First-principles data

At the Boltzmann equation in r²SCAN level, intermetallic ZrAuIn (space group F4̄3m, no. 216) (temperature: 300) shows a mean lattice thermal conductivity at 300 K by the Boltzmann equation in r2SCAN of 12.75 W/(m K), a lattice thermal conductivity in its worst direction at 300 K by the Boltzmann equation in r2SCAN of 12.75 W/(m K), a ratio of the best direction's lattice thermal conductivity to the worst's at 300 K by the Boltzmann equation in r2SCAN of 1.00, a mean width of the phonons, as a share of their frequency, at 300 K by the Boltzmann equation in r2SCAN of 0.53 % and a share of the lattice thermal conductivity that is tunnelling between modes at 300 K by the Boltzmann equation in r2SCAN of 0.49 %.